DFT results

Ir8Ni3 in C2/m, at 5 GPa | r2SCAN | longest distance from Ir to its first shell of neighbours: 2.711 Å | change in volume: -1.426 %
Co$_3$Ga$_2$B$_2$ in No. 65 | MACE-MPA-0 (machine-learned potential) (remark: without LO-TO splitting) | highest zone-center phonon frequency: 788 cm-1
Pb$_4$H$_6$Cl$_{10}$Si$_4$ in No. 2, at 4.5 GPa | rVV10 | volume: 19.8 Å³/atom
Ba$_2$MoWO$_6$ in No. 225 | HSE06 (remark: doubtful: it includes the strain energy of another functional's geometry) | formation energy: -2.49 eV/atom